Relaxed structures from a DFT study of interstitial Na in In4AsP3 (P-43m)

They can include metastable forms and reference structures, such as a clean host or a free molecule. Learned potentials proposed many of the starting structures, and made any amorphous part.

A periodic cell (As6In24NaP18, charge +1), relaxed in r2SCAN+rVV10 with forces of up to 0.12 eV/Å left:
49
Lattice="-5.9341 -5.9341 5.9341 -5.9341 5.9341 5.9341 -5.9341 0 -11.8683" pbc="T T T"
P -8.889 0.011 -8.874
In -10.345 -1.511 -7.425
In -7.462 1.517 -7.39
As -11.83 -5.896 -5.93
P -8.887 -2.988 -5.923
As -11.846 0.008 -5.922
As -5.926 0.015 -5.918
P -8.889 3.041 -5.92
In -10.313 1.509 -4.452
In -7.421 -1.516 -4.424
In -13.391 -1.44 -4.404
In -10.484 -4.271 -4.284
P -11.765 3.083 -3.061
P -5.917 -2.947 -2.951
P -8.884 0.003 -2.973
P -11.938 -2.853 -2.85
P -14.839 0.038 -2.905
P -2.929 -0.003 -2.935
P -5.827 2.879 -2.856
In -13.223 1.669 -1.628
In -7.421 -4.408 -1.506
In -4.413 -1.5 -1.496
In -7.454 1.48 -1.467
In -10.318 4.498 -1.503
In -10.326 -1.449 -1.447
P -8.882 -2.961 0.012
Na -14.813 0.023 0.012
As -11.878 0.044 0.023
As -5.926 -0.016 0.012
P -8.91 2.982 -0.01
In -10.303 -4.456 1.512
In -7.43 -1.504 1.527
In -1.519 -1.452 1.475
In -10.351 1.537 1.531
In -4.394 1.479 1.484
In -7.451 4.449 1.482
In -13.207 -1.618 1.651
P -14.801 0.036 2.928
P -6.005 2.881 2.89
P -5.918 -2.947 2.977
P -8.902 0.002 2.968
In -4.561 4.324 4.312
In -7.415 -4.397 4.432
In -10.312 -1.483 4.482
In -7.463 1.482 4.46
As -11.856 0.019 5.945
P -8.894 2.975 5.949
P -8.862 -2.956 5.97
In -10.356 1.523 7.461
